{"formula": "C2H5 adsorbed on Si-terminated TaSi2(10-12)", "xc": "rev-vdW-DF2", "remark": "this method missed its lab check", "formation energy referenced to gas-phase CH4 and H2 [eV]": 0.62}
{"formula": "clean Ru(0001) surface", "case": "C atom (in C2H5Ga; bonded to 3 H and C) of reacted GaEt3 (split into C2H5Ga (on Ru) and 2 × C2H5 (on Ru)), θ = 0.99 nm⁻²", "xc": "r2SCAN ΔSCF on r2SCAN+rVV10 geometries", "remark": "not checked against measurements; other products may be lower; the hole is probably overscreened in this small cell; a charge-transfer final state, so the main line may lie higher", "C 1s binding energy shift relative to C bonded to 3 H and C in gas-phase triethylgallium, after adding the work function of the adsorbate-free surface [eV]": -0.55, "final-state (screening) part of the C 1s shift (relative to C bonded to 3 H and C in gaseous GaEt3, after adding the adsorbate-free surface's work function) [eV]": -1.71}
{"formula": "decomposition of surface-bound AlH2F to surface-bound AlHF and hydrogen adatom on W(110)", "xc": "optB88-vdW//rev-vdW-DF2", "remark": "this method puts whole depositions too far uphill", "energy change of the surface reaction, each species adsorbed on its own [eV]": -0.13}
{"formula": "freestanding (-101)-oriented monoclinic HfO2 (P21/c) thin film with a thickness of 8 cation layers", "case": "1 O removed per 35 Å² of each surface, with 2 F added in place of each", "xc": "r2SCAN+rVV10", "remark": "the same calculation in HSE06 missed its lab check; the k-mesh can miss a band edge", "ionisation energy I from bulk Ev (mean of top and bottom faces) [eV]": 8.72}
{"formula": "hydroxylated h-La2O3(0001) with 10.0 OH nm⁻²", "case": "Hf atom (in C6H18HfN3; bonded to 3 N, and to 3 O of the surface) of the adsorbed product of the step O-H* + Hf(NMe2)4 → O-Hf(NMe2)3* + HNMe2, θ = 0.83 nm⁻²", "xc": "r2SCAN on r2SCAN+rVV10 geometries", "remark": "one of several forms of this termination; the surface is metastable, as it has a lower form; the product may have lower forms", "ground-state Bader charge of Hf [e]": 2.51}
{"formula": "IGZO", "sg": "P2/m, No. 10", "case": "Ga self-interstitial, ordered-cation model, N↑ − N↓ equivalent to 0 μB at q = +3 and 1 μB at q = +2, q = +3 not in its lowest-energy configuration but a metastable one", "xc": "r2SCAN", "remark": "the same atoms are lower as another defect; one charge is never the lowest (negative U); such barriers missed their lab check, and real ones can be far lower", "Eb,p (classical, CC diagram, q = +2 before capture) [eV]": 0.13}
{"formula": "transition state of the gas-phase protolysis CoCp2 + HI → CoCpI + CpH", "case": "doublet path, step 2 of 2", "xc": "ωB97X-D3(BJ)", "r(Co–C) of the scissile bond [Å]": 2.04, "Mayer bond index of the Co-C bond that the reaction cleaves": 2.04, "r(H–I) of the scissile bond [Å]": 2.81, "Mayer bond index of the H-I bond that the reaction cleaves": 0.06, "r(Co–I) for the bond made in the reaction [Å]": 3.80, "Mayer bond order (MBO) of the Co–I bond created during the reaction": 0.15}
{"formula": "gas-phase reaction InEt2(hmds) → InHEt(hmds) + C2H4", "case": "hmds: bis(trimethylsilyl)amido", "xc": "ωB97M-V//PBE0-D3(BJ)", "remark": "not checked against measurements", "molar enthalpy of reaction, Δ_rH_m, at 298 K [kJ mol⁻¹]": 106.7, "ΔG (298 K, 1 bar) [kJ mol⁻¹]": 59, "ΔG (500 K, 1 bar) [kJ mol⁻¹]": 24, "ΔG (700 K, 1 bar) [kJ mol⁻¹]": -10}
{"formula": "gaseous InCl2(NMe2)", "case": "name: dichloro(dimethylamido)indium", "xc": "B2GP-PLYP-D3(BJ)//ωB97X-D3(BJ)", "remark": "not checked against measurements", "vertical IE [eV]": 8.55, "ionization energy (adiabatic) [eV]": 8.04, "electron affinity at the fixed neutral geometry [eV]": 0.45, "electron affinity (adiabatic) [eV]": 1.79, "anion VDE [eV]": 2.60}
{"formula": "3C-SiC", "sg": "F-43m", "case": "Zr on C's site, neutral, Zr relaxed off the site, like an interstitial beside a vacancy", "xc": "r2SCAN", "d(Zr–Si) for the 3 closest Si neighboring Zr or its starting site [Å]": 2.36, "spring constant for stretching between zirconium and each of the 3 closest silicon atoms adjacent to it or to its initial position [eV/Å²]": 15.8, "d(Zr–C) for the 3 closest C neighboring Zr or its starting site [Å]": 2.38, "spring constant for stretching between zirconium and each of the 3 closest carbon atoms adjacent to it or to its initial position [eV/Å²]": 5.7, "zirconium–silicon separation for the 4th closest Si in the combined coordination environment of Zr and its unrelaxed site [Å]": 2.73, "radial force constant for the 4th shortest Zr–Si contact (counting Si atoms neighbouring Zr or its unrelaxed site) [eV/Å²]": 5.3}
{"formula": "interstitial H in amorphous In-Ga-Zn oxide (In:Ga:Zn = 1:1:2)", "case": "mean over sites", "xc": "HSE06 (relaxed in HSE06) + transition-state theory with r2SCAN prefactors", "remark": "a learned potential made the glass; not checked against measurements; in r2SCAN it would probably ionise first at some sites", "log₁₀ Γ (Γ in s⁻¹), minimum-barrier H hop between metal sites, charge -1, T = 100 °C": 2.5, "log₁₀ Γ (Γ in s⁻¹), minimum-barrier H hop between metal sites, charge -1, T = 250 °C": 5.6, "log₁₀ Γ (Γ in s⁻¹), minimum-barrier H hop between metal sites, charge -1, T = 400 °C": 7.3}
{"formula": "amorphous mixed oxide of indium, gallium and zinc in the atomic proportions 3:1:2", "case": "O atom (bonded to 1 Ga and 3 Zn; 2.96 Å from the defect) at an O vacancy holding two H (charge +2; as one H on metal and a hydroxyl; the missing O was bonded to 2 In and 1 Ga; nearest metals Ga at 1.8 Å, In at 2.2 Å, In at 2.4 Å, Ga at 3.4 Å and Zn at 3.5 Å)", "xc": "LAK on r2SCAN geometries", "remark": "such values missed their lab check; a learned potential made the glass", "¹⁷O quadrupolar coupling constant C_Q [MHz]": 0.60}
{"formula": "amorphous Al2O3 with 7.2 OH/nm²", "case": "reaction O-[C4H12NSi]* + Mo(NMe2)4 → O-Mo(NMe2)3* + [C4H12NSi]NMe2 (Mo(NMe2)4 = tetrakis(dimethylamido)molybdenum) at a full inhibitor layer of bis(dimethylamino)dimethylsilane (bound by SiMe2(NMe2)2 + H* → SiC4H12N* + C2H7N; 1.8 per nm²), less one molecule per cell,, 1.11 nm² periodic slab model", "xc": "optB88-vdW//r2SCAN+rVV10", "remark": "not checked against measurements; from a constrained structure, not a true saddle; one patch of a glass that a learned potential made; the slab has a lower form; the true top may be higher", "apparent barrier (transition state vs. separated reactants) [eV]": 1.07}
{"formula": "gaseous ZrCl2(NMe2)", "case": "name: dichloro(dimethylamido)zirconium", "xc": "ωB97M-V//ωB97X-D3(BJ)", "ΔE for cation relaxation from the neutral equilibrium structure [eV]": -0.14, "energy change of the anion on relaxation from the neutral geometry [eV]": -0.08}
{"formula": "amorphous indium-zinc oxide (2:1 In:Zn)", "case": "In atom (neighbours O at 2.12, 2.15, 2.19, 2.21, 2.26 and 2.43 Å; nearest metal Zn at 3.11 Å; 5.46 Å from the defect) at an O vacancy holding one H (charge 0; as H on metal; the missing O was bonded to 4 In; nearest metals In at 2.0 Å, In at 2.2 Å, In at 2.2 Å, In at 2.7 Å and Zn at 3.6 Å)", "xc": "HSE06 on r2SCAN geometries", "remark": "not checked against measurements; a learned potential made the glass; it may ionize in a larger cell; this method's Ga and In couplings were 30 to 70% too small in two measured radicals; the isotropic part lacks core polarization; this form is never the stable one in HSE06", "isotropic part of the ¹¹⁵In hyperfine tensor [MHz]": 95.0, "¹¹⁵In hyperfine coupling tensor principal component (smallest in magnitude) [MHz]": 93.0, "middle eigenvalue of the In-115 hyperfine matrix (ordered by magnitude) [MHz]": 93.0, "¹¹⁵In hyperfine interaction along the principal axis of strongest coupling [MHz]": 100}
{"formula": "amorphous mixed oxide of indium, gallium and zinc in the atomic proportions 4:2:3", "case": "Zn atom (bonded to 4 O; 2.66 Å from the defect) at an O vacancy holding one H (charge -1; as H on metal; the missing O was bonded to 2 In and 1 Ga; nearest metals Ga at 1.7 Å, In at 2.1 Å, Zn at 2.7 Å, In at 3.4 Å and Zn at 3.5 Å)", "xc": "HSE06 on r2SCAN geometries", "remark": "such values missed their lab check; a learned potential made the glass; it may ionize in a larger cell; metals trap two of the electrons, and in HSE06 such forms are almost never as stable as charge +1; includes a lasting rearrangement of the glass", "QCC C_Q for Zn-67 [MHz]": 24.2}
{"formula": "the reaction Ti(N(CH3)2)2(NH)Cl* → Ti(N(CH3)2)2Cl* + NH* on N/Ti-terminated TiN(100)", "xc": "RPBE//rev-vdW-DF2", "reaction barrier measured from the adsorbed reactant [eV]": 2.60}
{"formula": "interface-adjacent As vacancy in the Al2O3/In0.5Ga0.5As(001) heterostructure with a cation-terminated In0.5Ga0.5As surface", "case": "site bound to 2 Ga and 2 In in In0.5Ga0.5As, 7.9 Å from interface 2, where its lower cation-terminated (001) face meets Al2O3", "xc": "r2SCAN", "remark": "one site in one model; shallow levels aren't counted", "stable charge state across the In0.5Ga0.5As band gap [e]": 1}
{"formula": "gaseous SiCl2(OH)", "case": "name: dichloro(hydroxo)silicon", "xc": "ωB97X-D3(BJ)", "stockholder (Hirshfeld) charge on Si [e]": 0.34, "lowest Hirshfeld partial charge on any Cl atom [e]": -0.13, "Hirshfeld charge of the most positive chlorine atom [e]": -0.10, "net Hirshfeld charge of the hydroxide ligand [e]": -0.11, "Hirshfeld atomic spin population of silicon": 0.68, "lowest Hirshfeld spin population (Nα − Nβ) on one Cl atom": 0.11}
{"formula": "ligand substitution reaction [Ga(H2O)6]³⁺ + C3H3NS → [Ga(C3H3NS)(H2O)5]³⁺ + H2O in water", "case": "ligand, in any protonation state: thiazole", "xc": "ωB97M-V/C-PCM//B3LYP-D4 with no outer waters", "remark": "the same calculation in ωB97M-V/SMD missed its lab check", "binding constant expressed as log10 K at 25 °C": 5.4}
{"formula": "alpha-gallium nitride", "case": "F–vacancy defect pair (F(N)–V(Ga)), net magnetization 1 μB (q = +2), 2 μB (q = +1)", "xc": "HISS", "remark": "the spin is unsure; may be a broken-symmetry spin state; such values missed their lab check", "energy released on relaxing charge state +2 from the equilibrium geometry of charge state +1 to its own [eV]": 0.74, "Huang-Rhys parameter for charge state +2, from the relaxed geometry of charge state +1": 18, "effective harmonic phonon energy of the q = +2 potential energy curve in the +2/+1 configuration coordinate diagram [meV]": 36, "energy released on relaxing charge state +1 from the equilibrium geometry of charge state +2 to its own [eV]": 0.72, "Huang-Rhys parameter for charge state +1, from the relaxed geometry of charge state +2": 17, "effective harmonic phonon energy of the q = +1 potential energy curve in the +2/+1 configuration coordinate diagram [meV]": 37}
{"formula": "anatase titanium dioxide", "sg": "I41/amd, No. 141", "case": "Ni incorporated on the Ti sublattice, lowest-energy structure taken separately for each charge", "xc": "DD-r2SCAN", "remark": "not checked against measurements", "relaxation volume for q = -1, EF at the VBM [Å^3]": -2.2, "defect relaxation volume in charge state -1 at EF = E_CBM [Å^3]": -1.9}
{"formula": "α-quartz SiO2(0001) with a surface F density of 9.7 nm⁻²", "case": "etch step (*O)SiF3 + HF(g) + H2O(g) → *OH + H2O(g) + SiF4(g) (HF breaking the last Si-O back bond, with H2O as the proton's relay; once the site has reacted with 1 HF), lateral cell size: 1.44 nm²", "xc": "r2SCAN+rVV10", "d(O–H) of the new bond in the product [Å]": 0.97}
{"formula": "amorphous indium-gallium oxide (3:1 In:Ga)", "case": "O atom (bonded to 4 In; 3.61 Å from the defect) at an O vacancy (charge +2; the missing O was bonded to 4 In; nearest metals In at 2.0 Å, In at 2.2 Å, In at 2.3 Å, In at 3.0 Å and Ga at 3.2 Å)", "xc": "r2SCAN", "remark": "such values missed their lab check; a learned potential made the glass", "¹⁷O quadrupolar coupling constant C_Q [MHz]": 1.74, "EFG asymmetry parameter η": 0.84}
{"formula": "β-Si3N4", "sg": "P63/m", "case": "P on Si's site next to P on Si's site, charge -1, spin 1/2, about C1 symmetry, nucleus: N with 2 Si at 1.64 Å, 2.45 Å from the atom with the most spin", "xc": "HSE06", "remark": "this charge is never the stable one", "p contribution to the site's PAW-sphere spin magnetisation [electrons]": 0.058}
{"formula": "tetragonal (P42/nmc) Hf0.5Zr0.5O2 with S on 3.12% of the anion sites", "case": "zero external stress, random alloy modelled by one Hf16Zr16O62S2 SQS", "xc": "r2SCAN+rVV10", "remark": "this method missed its lab check; the tetragonal cell is distorted, and is tetragonal only on average", "energy above the polar orthorhombic phase (Pca2_1) [meV per formula unit]": 53.0}
{"formula": "silicon", "sg": "Fd-3m, No. 227", "case": "interstitial fluorine atom at a pure-edge Lomer dislocation, Burgers vector 1/2⟨110⟩, line along ⟨110⟩, glide plane (001), core structure: 5/7 ring, one defect per 15.4 Å of line", "xc": "r2SCAN", "remark": "not checked against measurements; the crystal between the cell's cores is strongly sheared", "charge transition level ε(+1/-1) at the dislocation core, relative to the bulk VBM [eV]": 0.41, "ε(+1/-1) − E_VBM in the bulk [eV]": 0.56}
{"formula": "isolated system of one neutral helium atom and one neutral germanium atom", "case": "CM-frame energies, classical scattering off the repulsive wall of the lowest electronic state found", "xc": "scalar-relativistic PBE0", "remark": "not checked against measurements", "diffusion cross section at 100 eV [Å²]": 1.34, "diffusion cross section at 300 eV [Å²]": 0.635, "diffusion cross section at 1000 eV [Å²]": 0.240, "diffusion cross section at 3000 eV [Å²]": 0.0871}
{"formula": "Mo(PF3)4–MoSi2(110) adsorption system (tetragonal substrate, molybdenum/silicon surface termination)", "xc": "RPBE//rev-vdW-DF2", "remark": "the same calculation in rev-vdW-DF2 missed its lab check", "reaction energy to form it from solid molybdenum and gaseous HF, PH3 and H2 [eV]": -5.26}
{"formula": "free-standing (011) slab of polar orthorhombic (Pca21) Hf0.5Zr0.5O2 with 8 cation layers", "case": "polar axis c, Hf and Zr in alternate planes, at -1.5% biaxial strain, with 1 × (OH⁻ added on the positive face and H⁺ added on the negative face) per 36 Å² cell", "xc": "LDA on r2SCAN+rVV10 geometries", "remark": "not checked against measurements", "surface energy σ (mean of both faces, relative to the equally strained crystal and free H2O at 0 K) [J/m2]": 1.23, "energy relative to the bulk monoclinic (P21/c) phase without strain and free H2O at 0 K [meV per cation]": 390.4, "ΔE_bulk of the parent crystal at the same strain vs. the strain-free m-phase (P21/c) [meV per cation]": 40.3}
{"formula": "wz-GaN with a cation-site La concentration of 16.7%", "case": "(0001) film, biaxial strain ε = +3%, one Ga40La8N48 quasirandom cell, lowest-lying unconstrained +P to −P path found, 48 f.u.", "xc": "HSE06 on r2SCAN+rVV10 geometries", "remark": "not checked against measurements", "polarization switching barrier [meV per formula unit]": 54.2}
{"formula": "(110) surface of molybdenum with a 2×1 superstructure of oxygen in threefold hollows at half-monolayer coverage", "case": "surface Mo atom (bonded to O and 10 Mo, and to C of the adsorbate; 1.1 Å below the adsorbate-free surface's top heavy atom) beside intact adsorbed MeCHO, θ = 0.89 nm⁻²", "xc": "r2SCAN+rVV10", "d_Mo-O [Å]": 2.05, "smallest bond length d(Mo–Mo) [Å]": 2.59, "longest Mo–Mo bond length [Å]": 3.25, "bond length between surface Mo and adsorbate C [Å]": 2.69}